First-principles data

the N2H4/Mo(110) adsorption system was studied in detailed balance with unit sticking on RPBE//rev-vdW-DF2 (remark: the same calculation in rev-vdW-DF2 missed its lab check on binding energies), where its log10(k_des/s⁻¹) at 200 °C equals 8.2, its log10(k_des/s⁻¹) at 300 °C equals 9.7 and its log10(k_des/s⁻¹) at 400 °C equals 10.7. Within detailed balance with unit sticking on optB88-vdW//rev-vdW-DF2, Rh(211) with adsorbed SiH3OC(CF3)(CHC(CF3)(O)) (remark: the same calculation in rev-vdW-DF2 missed its lab check on binding energies; some starts fell apart, so it may be short-lived) is found to have a log10(k_des/s⁻¹) at 200 °C of -7.4, a log10(k_des/s⁻¹) at 300 °C of -2.8 and a log10(k_des/s⁻¹) at 400 °C of 0.4. Mo(CO)6 on Si-terminated h-MoSi2(10-11) was studied in detailed balance with unit sticking on optB88-vdW//rev-vdW-DF2 (remark: the same calculation in rev-vdW-DF2 missed its lab check on binding energies), where its log10(k_des/s⁻¹) at 200 °C equals 11.2, its log10(k_des/s⁻¹) at 300 °C equals 12.0 and its log10(k_des/s⁻¹) at 400 °C equals 12.6. H2O adsorbed on W(110) was studied in detailed balance with unit sticking on rev-vdW-DF2 (remark: this method missed its lab check on binding energies), where its log10(k_des/s⁻¹) at 200 °C equals 8.2, its log10(k_des/s⁻¹) at 300 °C equals 9.3 and its log10(k_des/s⁻¹) at 400 °C equals 10.1. Within detailed balance with unit sticking on optB88-vdW//rev-vdW-DF2, CH3NCH2 adsorbed on C54-TiSi2(111) with Si termination (remark: the same calculation in rev-vdW-DF2 missed its lab check on binding energies) is found to have a log10(k_des/s⁻¹) at 200 °C of 0.6, a log10(k_des/s⁻¹) at 300 °C of 3.6 and a log10(k_des/s⁻¹) at 400 °C of 5.7. Within detailed balance with unit sticking on r2SCAN+rVV10//rev-vdW-DF2, CH3NHCH2CH2N(CH3)CH3 adsorbed on Si-terminated CoSi2(111) (remark: the same calculation in rev-vdW-DF2 missed its lab check on binding energies) is found to have a log10(k_des/s⁻¹) at 200 °C of -0.8, a log10(k_des/s⁻¹) at 300 °C of 2.8 and a log10(k_des/s⁻¹) at 400 °C of 5.2. HI adsorbed on (10-11)-oriented ε-TaN terminated by nitrogen atoms was studied in detailed balance with unit sticking on RPBE//rev-vdW-DF2 (remark: the same calculation in rev-vdW-DF2 missed its lab check on binding energies; some starts fell apart, so it may be short-lived), where its log10(k_des/s⁻¹) at 200 °C equals 9.9, its log10(k_des/s⁻¹) at 300 °C equals 10.8 and its log10(k_des/s⁻¹) at 400 °C equals 11.4. adsorbed SiF4 on the Si-terminated (011) facet of PtSi (axes chosen so that b < a < c) was studied in detailed balance with unit sticking on optB88-vdW//rev-vdW-DF2 (remark: the same calculation in rev-vdW-DF2 missed its lab check on binding energies), where its log10(k_des/s⁻¹) at 200 °C equals 12.1, its log10(k_des/s⁻¹) at 300 °C equals 12.5 and its log10(k_des/s⁻¹) at 400 °C equals 12.7. the HCN/Ru(0001) adsorption system was studied in detailed balance with unit sticking on r2SCAN+rVV10//rev-vdW-DF2 (remark: the same calculation in rev-vdW-DF2 missed its lab check on binding energies), where its log10(k_des/s⁻¹) at 200 °C equals -7.3, its log10(k_des/s⁻¹) at 300 °C equals -3.1 and its log10(k_des/s⁻¹) at 400 °C equals -0.2. HCl adsorbed on Si-terminated ZrSi2(021) (axes c < a < b) was studied in detailed balance with unit sticking on r2SCAN+rVV10//rev-vdW-DF2 (remark: the same calculation in rev-vdW-DF2 missed its lab check on binding energies; some starts fell apart, so it may be short-lived), where its log10(k_des/s⁻¹) at 200 °C equals 12.5, its log10(k_des/s⁻¹) at 300 °C equals 12.8 and its log10(k_des/s⁻¹) at 400 °C equals 13.0. Within detailed balance with unit sticking on RPBE//rev-vdW-DF2, Al(CH3)Cl2 adsorbed on Al/Rh-terminated RhAl(110) (remark: the same calculation in rev-vdW-DF2 missed its lab check on binding energies; some starts fell apart, so it may be short-lived) is found to have a log10(k_des/s⁻¹) at 200 °C of 9.4, a log10(k_des/s⁻¹) at 300 °C of 10.7 and a log10(k_des/s⁻¹) at 400 °C of 11.5. Within detailed balance with unit sticking on RPBE//rev-vdW-DF2, the BH2Cl/Ir(111) adsorption system (remark: the same calculation in rev-vdW-DF2 missed its lab check on binding energies) is found to have a log10(k_des/s⁻¹) at 200 °C of 4.1, a log10(k_des/s⁻¹) at 300 °C of 6.3 and a log10(k_des/s⁻¹) at 400 °C of 7.8. adsorbed ScI3 on Sc–Si-terminated ScSi(010) (lattice constants ordered c < a < b) was studied in detailed balance with unit sticking on rev-vdW-DF2 (remark: this method missed its lab check on binding energies), where its log10(k_des/s⁻¹) at 200 °C equals -26.2, its log10(k_des/s⁻¹) at 300 °C equals -18.6 and its log10(k_des/s⁻¹) at 400 °C equals -13.3. Within detailed balance with unit sticking on r2SCAN+rVV10//rev-vdW-DF2, Al(CH2CHCH2)I2 on the Al/Co-terminated (110) surface of CoAl (remark: the same calculation in rev-vdW-DF2 missed its lab check on binding energies; an adsorbate has partly split; close to its periodic image, so may depend on the cell's size; some starts fell apart, so it may be short-lived; the slab's lower magnetic state isn't used) is found to have a log10(k_des/s⁻¹) at 200 °C of -23.9, a log10(k_des/s⁻¹) at 300 °C of -16.3 and a log10(k_des/s⁻¹) at 400 °C of -11.0. Within detailed balance with unit sticking on r2SCAN+rVV10//rev-vdW-DF2, Al(CH3CH(CH2)CH3)2(Me-amd)/Al3Sc(111) (Al/Sc-terminated) (Me-amd: N,N'-dimethylacetamidinate) (remark: the same calculation in rev-vdW-DF2 missed its lab check on binding energies) is found to have a log10(k_des/s⁻¹) at 200 °C of 4.7, a log10(k_des/s⁻¹) at 300 °C of 7.5 and a log10(k_des/s⁻¹) at 400 °C of 9.5. AlH(CH3)Cl on the Al/Ni-terminated (110) surface of NiAl was studied in detailed balance with unit sticking on rev-vdW-DF2 (remark: this method missed its lab check on binding energies), where its log10(k_des/s⁻¹) at 200 °C equals -2.6, its log10(k_des/s⁻¹) at 300 °C equals 0.8 and its log10(k_des/s⁻¹) at 400 °C equals 3.2. cyclo[CH2CH2CH2CH2CH2CH2](ads) on Mo5Si3(110), Si-terminated was studied in detailed balance with unit sticking on rev-vdW-DF2 (remark: this method missed its lab check on binding energies), where its log10(k_des/s⁻¹) at 200 °C equals 10.4, its log10(k_des/s⁻¹) at 300 °C equals 11.2 and its log10(k_des/s⁻¹) at 400 °C equals 11.7. CH2CCHCCH(ads) on the mixed Ni–Si termination of NiSi(010) (unit cell edges b < a < c) was studied in detailed balance with unit sticking on optB88-vdW//rev-vdW-DF2 (remark: the same calculation in rev-vdW-DF2 missed its lab check on binding energies), where its log10(k_des/s⁻¹) at 200 °C equals -24.1, its log10(k_des/s⁻¹) at 300 °C equals -16.2 and its log10(k_des/s⁻¹) at 400 °C equals -10.7. Within detailed balance with unit sticking on optB88-vdW//rev-vdW-DF2, cyclo[CH(CH2CH3)CH2CH2CH2CH2](ads) on NiSi2(111), Si-terminated (remark: the same calculation in rev-vdW-DF2 missed its lab check on binding energies) is found to have a log10(k_des/s⁻¹) at 200 °C of 10.1, a log10(k_des/s⁻¹) at 300 °C of 11.2 and a log10(k_des/s⁻¹) at 400 °C of 11.9. SiFI3(ads) on Mo3Si(110) with Si termination was studied in detailed balance with unit sticking on r2SCAN+rVV10//rev-vdW-DF2 (remark: the same calculation in rev-vdW-DF2 missed its lab check on binding energies; some starts fell apart, so it may be short-lived), where its log10(k_des/s⁻¹) at 200 °C equals -6.2, its log10(k_des/s⁻¹) at 300 °C equals -2.1 and its log10(k_des/s⁻¹) at 400 °C equals 0.7. Al(Me-amd)Cl2 adsorbed on Al/Ir-terminated IrAl(110) (Me-amd: N,N'-dimethylacetamidinate) was studied in detailed balance with unit sticking on r2SCAN+rVV10//rev-vdW-DF2 (remark: the same calculation in rev-vdW-DF2 missed its lab check on binding energies), where its log10(k_des/s⁻¹) at 200 °C equals -3.4, its log10(k_des/s⁻¹) at 300 °C equals 0.8 and its log10(k_des/s⁻¹) at 400 °C equals 3.8. CH3Cl adsorbed on Al-terminated θ-CuAl2(001) was studied in detailed balance with unit sticking on rev-vdW-DF2 (remark: this method missed its lab check on binding energies), where its log10(k_des/s⁻¹) at 200 °C equals 11.5, its log10(k_des/s⁻¹) at 300 °C equals 11.9 and its log10(k_des/s⁻¹) at 400 °C equals 12.1. SiCl2I2 adsorbed on Si-terminated TiSi(210) (axes b < c < a) was studied in detailed balance with unit sticking on r2SCAN+rVV10//rev-vdW-DF2 (remark: the same calculation in rev-vdW-DF2 missed its lab check on binding energies; an adsorbate has partly split; some starts fell apart, so it may be short-lived), where its log10(k_des/s⁻¹) at 200 °C equals -2.9, its log10(k_des/s⁻¹) at 300 °C equals 0.5 and its log10(k_des/s⁻¹) at 400 °C equals 2.9. SiO* on the Ni-terminated δ-Ni2Si(100) surface (axes b < a < c) was studied in detailed balance with unit sticking on rev-vdW-DF2 (remark: this method missed its lab check on binding energies), where its log10(k_des/s⁻¹) at 200 °C equals -9.2, its log10(k_des/s⁻¹) at 300 °C equals -4.7 and its log10(k_des/s⁻¹) at 400 °C equals -1.6.